Simulation summary

With r2SCAN, we obtain for CsO3 (space group P21/m) a heat of formation of -0.66 eV/atom.
With r²SCAN+rVV10, we obtain for BHoS3 (space group P63/m) an atomic volume of 21.8 Å³ per atom.